{"formula": "Σ5 (210)[001] symmetric tilt grain boundary in fcc Al", "case": "pulled along its normal at 0 K with the lateral lattice held, 32-site bicrystal 4.0 Å across at its narrowest with boundaries 15 Å apart, 450 eV cutoff, strain counted from the clean bicrystal's length", "xc": "r²SCAN", "distance between the Al-Al neighbours that the load stretches most (at the highest stress) [Å]": 3.71, "radius of the largest void, to the nearest nucleus (at the highest stress) [Å]": 2.5, "largest lateral slip between neighbouring atoms (at the highest stress) [Å]": 0.2}